Task: estimate the PBE result for a (110) slab of CsCl-type NiMn (d$_{slab}$ = 8.1 Å) (remark: doubtful: it includes the strain energy of another functional's geometry).
Answer: surface energy 1.7 J/m²

Q: What does optB88-vdW give for the (0001) surface of ilmenite-type LiNbO3 in R-3 (14.2 Å film) (remark: doubtful: it includes the strain energy of another functional's geometry)?
A: The surface energy is 0.6 J/m².

In experiments on Cu (Fm-3m), the mean surface energy is 1.7 J/m² (solid-vapor).
Task: estimate the EAM (force field) result for a (111) slab of Cu (d$_{slab}$ = 16.5 Å).
Answer: surface energy 1.2 J/m²

Q: What does PET-OMat-S (machine-learned potential) give for a (010) slab of marcasite FeTe$_2$ (d$_{slab}$ = 12.3 Å)?
A: The surface energy is 0.7 J/m².

Task: estimate the PET-OMAD-S (machine-learned potential) result for a (111) slab of In3 Lu1 in Pm$\bar{3}$m (d$_{slab}$ = 5.2 Å).
Answer: surface energy 0.7 J/m²

Q: What does PBEsol give for a (010) slab of Mg1 O4 Zn3 in Amm2 (d$_{slab}$ = 3.9 Å) (remark: doubtful: the cell's symmetry or starting geometry may have kept it from a lower structure)?
A: The surface energy is 2.9 J/m².

Task: estimate the PBEsol result for a (110) slab of Mn2 Ni1 Pd1 in P4/mmm (d$_{slab}$ = 4.1 Å).
Answer: surface energy 1.9 J/m²

Task: estimate the PBE result for a (11$\bar{2}$0) slab of 4H-ZnS in P6$_3$mc (d$_{slab}$ = 9.6 Å).
Answer: surface energy 0.4 J/m²

Task: estimate the PBEsol result for the (11-20) surface of TiNbC in P3m1 (6.1 Å film).
Answer: surface energy 3.1 J/m²

Experiment gives ZrO2 (monoclinic, P21/c) a mean surface energy of 2.9 J/m² (surface enthalpy, hydrated surface, averaged over facets, calorimetry on nanoparticles).
Task: estimate the MACE-MPA-0+D3(BJ) (machine-learned potential) result for a (100) slab of rutile-type ZrO$_2$ in P4$_2$/mnm (d$_{slab}$ = 9.8 Å).
Answer: surface energy 1.3 J/m²

Task: estimate the PBE result for a (010) slab of Co1 P1 W1 in Pnma (d$_{slab}$ = 5.6 Å).
Answer: surface energy 2.4 J/m²

Q: What does PBE give for a (001) slab of rutile HfO$_2$ (d$_{slab}$ = 4.8 Å)?
A: The surface energy is 2.4 J/m².